Simulation summary

formula  symmetry  system  method  remark  result
ordered Ga0.8Al0.2Sb  #82  -  PET-OMAD-S (machine-learned potential)  without LO-TO splitting  highest phonon wavenumber at q = 0 (without LO–TO splitting) 301 cm^-1
Ag2GaS3  Cc  (010) surface, 12.0 Å film  GGA-PBEsol  -  E_surf 0.47 J/m2
Pt7Cu  Fm-3m  Fe substituting for Cu, 1 in 4  GGA-PBEsol  -  electron spin polarization in an energy window around E_F -5.73 %; largest atomic spin magnetic moment 3.385 Bohr magnetons
ordered Hf0.75Ti0.25S1.25Se0.75  #8  nanosheet, 1L nanosheet  r²SCAN+D3(BJ)  -  conduction-band effective mass 0.59 m0
InAlS3  -  nanosheet  HSE06 hybrid DFT  -  electron affinity 4.33 eV
NaTiAlTaO6  R3  -  HSE06 hybrid DFT  -  largest atomic spin magnetic moment 0.707 Bohr magnetons
Pt5NiGeSi2  #5  -  r2SCAN meta-GGA  -  unit-cell edge length a 5.532 Å; lattice parameter b 5.532 Å; lattice constant c 9.455 Å
Pb7S5Se2  #139  neutral Pb-on-Se antisite defect, 28-atom cell, μ_i = μ_i(pure element)  GGA-PBEsol  -  formation energy E_f 2.13 eV